Simulation summary

[optB88-vdW] Ta2Si3C4Ge (I-4m2), -4.5% biaxial strain in the (110) plane, other dimensions held: DOS near EF (about ±0.2 eV) = 0.535 states/eV per atom
[DFT (LDA)] Y-Ir-Ag compound Y2Ir2Ag (Immm): DOS near EF (about ±0.2 eV) = 0.516 states/eV per atom
[DFT (LDA)] L12 ZrPt3, +1.5% biaxial strain in (001), no Poisson relaxation: DOS near EF (about ±0.2 eV) = 0.160 states/eV per atom, average vF = 3.849 10⁵ m/s, E_strained − E_unstrained = 11.75 meV atom⁻¹, average in-plane stress (tensile positive) = 8.117 GPa
[rMS-RPBEl] Ru-Rh compound Ru2Rh (R32): DOS near EF (about ±0.2 eV) = 0.836 states/eV per atom
[DFT (LDA)] gallium indium sulfide (Ga3In2S2) (R-3m): DOS near EF (about ±0.2 eV) = 0.333 states/eV per atom
[DFT (LDA)] Ca-Mg-Zn-Al compound CaMgZn2Al (I-4m2), (001) plane strained biaxially by +0.75%: DOS near EF (about ±0.2 eV) = 0.497 states/eV per atom
[DFT-PBEsol] Nb-Mo compound Nb3Mo5 (Im-3m): DOS near EF (about ±0.2 eV) = 0.496 states/eV per atom, Voigt–Reuss–Hill shear modulus = 100.8 GPa, E_Hill = 266.2 GPa, c11 = 438.9 GPa, c12 = 150.7 GPa, c44 = 79.12 GPa
[DFT-PBEsol] Pd-Cu-Sn compound PdCu4Sn (F-43m): DOS near EF (about ±0.2 eV) = 0.484 states/eV per atom, Drude plasma energy ħω_p averaged over directions = 5.977 eV, orientationally averaged ρλ figure of merit = 9.175 10⁻¹⁶ Ω m²
[SG4] SrPd (Cmcm): DOS near EF (about ±0.2 eV) = 0.290 states/eV per atom, average vF = 3.570 10⁵ m/s
[optB86b-vdW] hafnium zinc nitride (Hf2ZnN) (R-3m), (0001) plane strained biaxially by +2.4%: DOS near EF (about ±0.2 eV) = 0.394 states/eV per atom, average vF = 4.475 10⁵ m/s, E_strained − E_unstrained = 14.70 meV atom⁻¹, average in-plane stress (tensile positive) = 6.476 GPa
[vdW-DF-cx] ordered Sb0.5As2.5Ga2 (R3m): DOS near EF (about ±0.2 eV) = 0.366 states/eV per atom
[TASK] ordered TiTa0.5Nb1.5 (P3m1): DOS near EF (about ±0.2 eV) = 1.230 states/eV per atom
[DFT-HSE06] Ti-Mg compound Ti3Mg2 (R-3m): DOS near EF (about ±0.2 eV) = 0.704 states/eV per atom, electron spin polarization in an energy window around EF = 4.35 %, largest local magnetic moment (spin contribution) = 1.065 μ_B
[HISS] beta-ZrSi (Cmcm), +1.2% uniaxial strain along [010]: DOS near EF (about ±0.2 eV) = 0.206 states/eV per atom, average vF = 6.155 10⁵ m/s, E_strained − E_unstrained = 2.603 meV atom⁻¹, tension-positive uniaxial stress = 4.019 GPa
[PBEsol+SOC] Ge2Te3 (R-3m): DOS near EF (about ±0.2 eV) = 0.589 states/eV per atom
[rMGGAC] Y-Ru-Au compound Y3Ru2Au (P4/mmm): DOS near EF (about ±0.2 eV) = 0.501 states/eV per atom